{"formula": "BN", "sg": "F-43m", "case": "Zr on B's site", "xc": "HSE", "remark": "this method missed its lab check", "highest stable charge state [e]": 1, "lowest stable charge state [e]": 0.00}
{"formula": "Pt2Al3 (amorphous)", "case": "structure obtained by quenching the liquid", "xc": "r2SCAN on PBEsol geometries", "remark": "a learned potential made the glass", "rough relative contribution of platinum to the PDOS at the Fermi level [%]": 78, "rough relative contribution of aluminum to the PDOS at the Fermi level [%]": 22}
{"formula": "monoclinic hafnium oxide", "sg": "P21/c", "case": "substitutional Co on the Hf site, charge +2, spin 3/2, about C1 symmetry, nucleus: O with 1 Co at 1.97 Å and 2 Hf at 2.30 to 2.44 Å, 1.97 Å from the atom with the most spin", "xc": "PBEsol on HSE06 geometries", "remark": "a lower, rearranged state exists; the ground state is unsure; another electronic state than HSE06's", "¹⁷O A_iso [MHz]": -8.95, "anisotropic ¹⁷O hyperfine coupling constant b (A∥ = a + 2b) [MHz]": -18.9, "quadrupolar coupling constant χ of oxygen-17 [MHz]": -1.48, "spin density integrated over the atom's Voronoi cell [electrons]": 0.565}
{"formula": "wurtzite-type AlN with lutetium substituted on 8.33% of the cation sites", "case": "(0001) layer biaxially strained by +2%, one quasi-random Al44Lu4N48 structure, one polar domain", "xc": "r²SCAN", "remark": "not checked against measurements", "elastic modulus C11 [GPa]": 335, "elastic modulus C12 [GPa]": 114, "elastic modulus C13 [GPa]": 110, "elastic modulus C33 [GPa]": 281, "elastic modulus C44 [GPa]": 121}
{"formula": "the gas-phase dissociative electron attachment e⁻ + Si(iPr)4 → Si(iPr)3 + iPr⁻", "xc": "B2GP-PLYP-D3(BJ)//ωB97X-D3(BJ)", "remark": "not checked against measurements", "thermochemical threshold E_th(0 K) [eV]": 3.77}
{"formula": "formation of cyclo[CCCH2CH2CCCH2CH]* and H* from cyclo[CCCH2CH2CCHCH2CH]* on the Ir(111) facet", "xc": "rev-vdW-DF2", "remark": "this method missed its lab check", "activation energy (E_a) relative to the adsorbed reactant state [eV]": 0.69}
{"formula": "4H-SiC", "sg": "P63mc", "case": "Cl on C's site next to a vacancy of Si, 4H polytype, charge 0, spin 1/2, on the hexagonal site of C and the quasi-cubic site of Si, about C1 symmetry, nucleus: Si with 4 C at 1.84 to 1.90 Å, 1.84 Å from the atom with the most spin, the higher in isotropic coupling's size of 2 such", "xc": "DD-PBE0 on HSE06 geometries", "remark": "the isotropic part lacks core polarization", "isotropic ²⁹Si hyperfine parameter A_iso [MHz]": 25.3, "anisotropic HF interaction constant b for ²⁹Si (defined by A∥ = a + 2b) [MHz]": 0.36}
{"formula": "intermediate in the aqueous cleavage of the Si-O bond of Si(OH)-O at a corner of the cube Si8O12, whose other corners bear H (a cluster model of SiO2) by H3PO4", "case": "3 further explicit waters, etchant at 1 mol/L, associative path; at this point: adduct", "xc": "ωB97M-V/SMD//B3LYP-D4", "WBI of the Si–O bond to the leaving group": 0.58, "charge of the central Si in Knizia's intrinsic atomic orbital scheme [e]": 1.89, "IAO partial charge of the leaving oxygen atom [e]": -1.02}
{"formula": "reaction Mo(CH2CHCH2)Cp(CO)2(g) + 5/2 N2H4(g) → Mo(s) + CH2CCH2(g) + 5 HCN(g) + 2 CO(g) + 11/2 H2(g)", "xc": "RPBE//rev-vdW-DF2", "remark": "this method missed its lab check, putting depositions too far uphill", "ΔE_rxn (electronic) [eV]": 7.54, "ΔG at 200 °C with each gas at 1 bar [eV]": -1.12, "ΔG at 300 °C with each gas at 1 bar [eV]": -2.56, "ΔG at 400 °C with each gas at 1 bar [eV]": -4.01}
{"formula": "β-Si3N4(0001) termination carrying 6.0 NH2 + 6.0 NH per nm²", "case": "Cl atom (in BCl2H5HfN3; bonded to B; one of 2 alike) of the adsorbed product of the step Hf-N-H* + BCl3 → Hf-N-BCl2* + HCl (earlier: HfCl4 binds at N-H and loses Cl as HCl, then NH3 replaces the grafted group's Cl with NH2, releasing HCl (three times)), surface concentration Γ = 0.67 nm⁻²", "xc": "PBEsol ΔSCF on r2SCAN+rVV10 geometries", "remark": "not checked against measurements; the product may have lower forms", "Cl 2p3/2 CLS vs. B-bonded Cl in gas-phase BCl3 [eV]": -4.61}
{"formula": "•Si≡O3 center with H added close to the SiO2/4H-SiC{0001} interface", "case": "in a-SiO2 4.6 Å from interface 1, the Si-face 4H-SiC(0001)/a-SiO2 interface", "xc": "HSE", "remark": "one site in one model", "net spin magnetic moment in charge state 0 [Bohr magnetons]": 0.00}
{"formula": "bare Cu(111)", "case": "reaction Hf(NMe2)4 → Hf(NMe2)3* + NMe2* (Hf(NMe2)4 = tetrakis(dimethylamido)hafnium) at a full inhibitor layer of butylphosphonic acid (bound by BuPO3H2 → PC4H10O3* + ½ H2; 5.4 per nm²), 1.48 nm² cell", "xc": "r2SCAN+rVV10", "remark": "not checked against measurements; a surface atom is drawn up, over an unknown barrier; from a constrained structure, not a true saddle; its electronic state is in doubt", "apparent activation energy relative to the separated reactants [eV]": 3.63, "activation energy from the adsorbed state [eV]": 4.17}
{"formula": "bare, unpassivated (0001) surface of the α polymorph of Al2O3", "case": "C atom (bonded to 3 H and C; one of 4 alike) of intact adsorbed Hf(NEtMe)4, surface concentration Γ = 0.73 nm⁻²", "xc": "r2SCAN on r2SCAN+rVV10 geometries", "C Bader charge (ground state) [e]": 0.00, "atoms-in-molecules (AIM) charge on C with the core vacancy present and its charge counted [e]": -1.11, "change in adsorbate Bader electron population from the ground state to the core-hole state (overestimates electron transfer)": 0.10, "range of initial-state C 1s core-level shifts among like atoms (max − min) [eV]": 0.35}
{"formula": "a Si dangling bond (backed by three Si) with added F near the interface of nitrided SiO2 on Si(001)", "case": "1.4 Å into the Si from interface 1", "xc": "r²SCAN", "remark": "one site in one model; the site was built around H, so may be tight; a lower structure may be missing; not checked against measurements", "ΔE_rxn for passivation (ref. molecular F2, E_F at Si midgap, neg. = exothermic) [eV]": -4.87, "HF passivation energy E_pass with 1/2 H2 evolved (E_F = E_v + E_g/2 of Si, exothermic if negative) [eV]": -2.05}
{"formula": "ZnO (P63mc) with Zr on 6.25% of the Zn sites (2.6×10²¹ cm⁻³)", "case": "periodic array of neutral dopants, at the undoped r2SCAN lattice, no spin-orbit coupling", "xc": "LAK on r2SCAN geometries", "remark": "not checked against measurements", "Fermi energy measured from the bottom of the conduction band for rigid filling of the undoped host bands with as many electrons [eV]": 2.376, "Fermi-level density of states N(E_F) for the same number of electrons in rigid host bands [per eV per cm³]": 5e+21}
{"formula": "LuPb3", "sg": "Pm-3m", "case": "DFT-r2SCAN optimised crystal structure", "xc": "LAK + Boltzmann transport with a constant relaxation time", "remark": "the same calculation in r2SCAN missed its lab check on Hall coefficients for a constant mean free path", "low-field Hall coefficient R_0 at T = 295 K [×10⁻¹⁰ m³/C]": 0.935}
{"formula": "dried amorphous SiO2, with strained, exposed Si and 1.4 free OH per nm²", "case": "O atom (bonded to H and C, and to Si of the surface) of intact adsorbed BuOH, coverage 0.69 per nm²", "xc": "r2SCAN ΔSCF on r2SCAN+rVV10 geometries", "remark": "its lab check passed, but had no case like this; one small patch, and a learned potential made the glass; the surface is metastable, as it has a lower form", "O 1s BE (vs. E_vac of the adsorbate-free surface, one-point calibration to experiment) [eV]": 541.03, "O 1s CLS relative to the substrate component [eV]": 2.86, "O 1s BE shift from the substrate line (initial-state part only) [eV]": 2.67, "final-state (screening) contribution to the O 1s binding energy shift from the substrate line [eV]": 0.19}
{"formula": "N dopant at the O site of amorphous In-Ga-O with cation ratio In:Ga = 1:1", "case": "mean across sites, E_F at CBM, reservoirs ½N2 and ½O2", "xc": "HISS", "remark": "a learned potential made the glass; not checked against measurements, and a related check on crystals missed", "charged-state formation energy (q = +1) [eV]": 5.92, "charged-state formation energy (q = -1) [eV]": 3.68}
{"formula": "reaction RuCl2(CO)3* + Si* → RuCl(CO)3* + SiCl* on Ru/Si-terminated CsCl-type RuSi(110)", "xc": "rev-vdW-DF2", "remark": "this method missed its lab check", "activation energy relative to the separately adsorbed reactants [eV]": 0.40}
{"formula": "gaseous BiF2", "case": "name: bismuth difluoride", "xc": "CCSD(T)//ωB97X-D3(BJ)", "remark": "not checked against measurements", "vertical ionization energy [eV]": 8.70, "IE_ad [eV]": 8.62, "vertical first electron affinity [eV]": 1.54}
{"formula": "HfSi2", "sg": "Cmcm", "case": "interstitial Si", "xc": "RPBE + dilute-defect thermodynamics", "remark": "not checked against measurements", "effective defect formation energy in the stoichiometric compound at low temperature [eV]": 3.37}
{"formula": "reaction Hf(N(CH3)2)3N* → Hf(N(CH3)2)3* + N* on Hf/N-terminated HfN(100)", "xc": "RPBE//rev-vdW-DF2", "remark": "the program warned about an electronic state", "activation energy (E_a) relative to the adsorbed reactant state [eV]": 3.21}
{"formula": "amorphous InGaZnO_x (In/Ga/Zn molar ratio 10/1/1)", "case": "In atom (with a share of the trapped electrons; neighbours O at 2.12, 2.18, 2.31 and 2.33 Å; nearest metal In at 3.03 Å; 3.92 Å from the defect) at interstitial H (charge -1; as a hydroxyl; nearest metals In at 2.6 Å, In at 2.6 Å, In at 2.8 Å, In at 2.9 Å and In at 3.0 Å)", "xc": "r²SCAN", "remark": "such values missed their lab check, which had only other elements; a learned potential made the glass; it may ionize in a larger cell; metals trap two of the electrons, and in HSE06 such forms are almost never as stable as charge +1; includes a lasting rearrangement of the glass", "¹¹⁵In quadrupole coupling C_Q (eQV_zz/h) [MHz]": 191, "EFG tensor asymmetry": 0.49}
{"formula": "InGaZnO4 (amorphous, low density, 5.53 g/cm³)", "case": "Zn atom (neighbours O at 1.94, 2.04 and 2.06 Å; nearest metal Ga at 2.76 Å; 1.94 Å from the defect) at an O vacancy (charge +1; the missing O was bonded to 1 Ga and 2 Zn; nearest metals Ga at 1.6 Å, Zn at 1.9 Å, Ga at 3.0 Å, Zn at 3.2 Å and Ga at 3.7 Å)", "xc": "r²SCAN", "remark": "a learned potential made the glass; this form is never the stable one in HSE06", "N_s↑ − N_s↓ in the atom's PAW sphere [electrons]": 0.073, "p component of the local spin magnetization in the PAW sphere [electrons]": 0.057, "on-site d spin population (PAW sphere) [electrons]": 0.002}